First-principles data

ZnCd2Mg2Se5 (#119); PBEsol (remark: doubtful); static dielectric constant 9
LiGaS2 (I-42d), on the lattice of LiInS2; PBEsol; static dielectric constant 9
ordered Ba0.25Ca0.75S (#65), +3% shear deformation between [001] and [100]; PBEsol; static dielectric constant 14
TiSrO3 (#11); PBEsol; static dielectric constant 10; vs experiment: TiSrO3 (cubic, Pm-3m): static permittivity = 300